Simulation summary

PBEsol gives trigonal Al2GaInN4 [No. 156] (remark: doubtful) a static permittivity of 10.

r2SCAN predicts that orthorhombic AlIr2Ca2 [No. 71] (-0.75% [001] uniaxial strain) has a volume of 20 Å³/atom.